Calculations on the reaction C5HF6O2* + H2 → Hhfac + H* at a full inhibitor layer of hexafluoroacetylacetone (enol) (bound by Hhfac → C5HO2F6* + ½ H2; 2.7 per nm²) on bare Cu(111) surface (1.48 nm² of surface per supercell) with rev-vdW-DF2//r2SCAN+rVV10 (remark: r2SCAN+rVV10 missed its lab check on layers' densities and losses) yield a ΔE, separated reactants → adsorbed products of -0.41 eV, a reaction energy to the fully separated products, referenced to the separated reactants of 0.22 eV, an annealed-surface reaction energy, separated reactants to separated products of 0.16 eV and an E_des of the gaseous product of 0.62 eV.
With r2SCAN-D4//ωB97X-D3(BJ), we obtain for the gas-phase dissociation Hf(OtBu)4 → Hf(OtBu)3 + OtBu (remark: not checked against measurements) a BDE at 0 K of 5.01 eV.